At the PBE0 level, LiLuHf₃Si₄O₁₆ (P1, No. 1) shows a calculated band gap of 7.50 eV. At the r2SCAN+rVV10 level, the MgMnCo₃Ge(11-22) surface (P6₃mc, No. 186) shows a surface formation energy of 2.09 J/m². According to r²SCAN, the Fe₂₄AsSe₃S₂₀(001) surface (Cmm2, No. 35) has a surface formation energy of 0.05 J/m². According to r2SCAN+rVV10, Rb₃S₂F (P6₃/m, No. 176) has a cell volume per atom of 28.8 Å³ per atom. At the r2SCAN+rVV10 level, ZnRh₂SiS₆ (Imm2, No. 44) shows a mass per unit volume of 4.64 g/cm^3, an E_hull (compound itself excluded from the hull) of -5 meV per atom and a cohesive energy of 4.41 eV/atom. According to r²SCAN, Fe3CoB3 (C2/m) has a cell volume per atom of 8.5 Å³ per atom. According to r2SCAN+rVV10, MgSe (Pm-3n) has a mass per unit volume of 2.67 g/cm^3, an E_hull (compound itself excluded from the hull) of 147 meV per atom and a cohesive energy of 3.58 eV/atom. As measured, MgSe (phase not stated) has a density of 4.21 g/cm³ and a cohesive energy of 662 kJ/mol (heats of formation). According to r²SCAN, YTh4CoPd14 (C2/m) (remark: the magnetic order is undecided) has a largest local moment of 1.09 Bohr magnetons, a Js of 0.02 T, a magnitude of the spin polarization at the Fermi level of 41 % and a ferromagnetic stabilization energy relative to the lowest competing magnetic order of 1 meV per magnetic atom. At the r2SCAN+rVV10 level, Ga(CO₃)F (P2₁, No. 4) shows a cell volume per atom of 9.5 Å³ per atom. According to r2SCAN+U, the NiAs-type MnO(10-12) surface has a surface formation energy of 1.15 J/m². At the r2SCAN+U level, rutile NiF2 (P42/mnm) shows a largest local moment of 1.75 Bohr magnetons, a Js of 0.00 T and a ferromagnetic stabilization energy relative to the lowest competing magnetic order of -20 meV per magnetic atom. When it is measured, the ordered moment is 2 μB (tetragonal, for Ni, 23 K). According to r²SCAN, the Co₂BeGe(10-11) surface (P-6m2, No. 187) (terminated at a different atomic plane) has a surface formation energy of 1.21 J/m². At the r²SCAN level, Mg₆Ga₂O₉ (R-3m, No. 166) (nonmagnetic calculation) shows a mass per unit volume of 4.14 g/cm^3 and a cohesive energy of 5.12 eV/atom. At the r²SCAN level, Y₂Si₅ (R-3m, No. 166) shows a heat of formation of -0.42 eV/atom. At the r2SCAN+U+rVV10 level, Cu₄GeO₆ (C222, No. 21) shows a heat of formation of -1.05 eV/atom. At the r2SCAN+rVV10 level, Cs₂MgTe₂ (P-4m2, No. 115) shows a cell volume per atom of 40.7 Å³ per atom. According to GGA-PBEsol, YFe₂B₂ (I4/mmm, No. 139) has a heat of formation of -0.49 eV/atom. At the r²SCAN level, Ba3IrO5 (C2/m) shows a total magnetic moment per atom of 0.00 μB per atom. At the r²SCAN level, SmAgUO₅ (P2₁/c, No. 14) shows a mass per unit volume of 7.93 g/cm^3 and an E_hull (compound itself excluded from the hull) of 17 meV per atom. According to r2SCAN+rVV10, the (111) surface of KFeSe2 (C2/c) has a surface formation energy of 0.40 J/m². At the r2SCAN+U+rVV10 level, CrXeF₆ (P2₁/c, No. 14) shows a cell volume per atom of 16.3 Å³ per atom. At the r²SCAN level, TiV₂Al (F-43m, No. 216) shows a total magnetic moment per atom of 0.03 μB per atom. According to r²SCAN, W₂Al₄Si (C2/m, No. 12) has a mass per unit volume of 8.16 g/cm^3, an E_hull (compound itself excluded from the hull) of 26 meV per atom and a cohesive energy of 5.19 eV/atom. According to r²SCAN, BaTi₂Se₅ (R3m, No. 160) has a mass per unit volume of 5.18 g/cm^3, an E_hull (compound itself excluded from the hull) of 23 meV per atom, a cohesive energy of 4.58 eV/atom and a DOS(EF) of 0.04 per eV per atom.